{"formula": "Sr₂NiMoO₆", "sg": "I4/m, no. 87", "case": "Va_Sr⁰, Sr-rich", "xc": "r²SCAN+U", "change in total magnetic moment [μB]": 0.0}
{"formula": "K3Zr(SO4)F5·H2O", "sg": "P21/c", "case": "(021) surface, ending in K over H", "xc": "r2SCAN meta-GGA", "surface energy σ [J/m²]": 0.26}
{"formula": "Sn₂Se₃S(1̄ 1 1) slab", "sg": "P1̄, no. 2", "case": "Se-terminated, with S beneath, from the bulk band edges", "xc": "HSE06 hybrid DFT", "conduction band minimum below the vacuum level [eV]": 5.41}
{"formula": "Nb₃AlC(1 3 0) slab", "sg": "Cmcm, no. 63", "case": "Al-terminated, with 3 Nb beneath", "xc": "r2SCAN meta-GGA", "vacuum work function [eV]": 4.41}
{"formula": "BaSr₂O(1 1 1) slab", "sg": "Fd3̄m, no. 227", "case": "terminated by half a layer of Sr, with Ba beneath", "xc": "r²SCAN+rVV10", "outward shift δz of outer Sr atoms with respect to mid-slab [Å]": -0.16}
{"formula": "SrMgO₂(1 0 0) slab", "sg": "Pnma, no. 62", "case": "terminated by Mg (out of SrMg), with half a layer of O, Sr (out of SrMg), O, O, SrMg, 2 O, SrMg and O beneath", "xc": "r2SCAN meta-GGA", "surface energy σ [J/m²]": 1.19}
{"formula": "CuB₂S₄O₁₆(1 1 0) slab", "sg": "P1̄, no. 2", "case": "O-terminated, with O, SO (out of SO₂), O (out of SO₂), O, B, S and 2 O beneath", "xc": "r2SCAN meta-GGA", "outward shift δz of outer O atoms with respect to mid-slab [Å]": -0.21}
{"formula": "Sb₂Te₃", "sg": "R3̄m, no. 166", "xc": "r²SCAN+rVV10", "exfoliation energy (E_exf) [meV Å⁻²]": 20.1, "energy of exfoliation [meV/atom]": 64, "monolayer ionization energy [eV]": 5.10}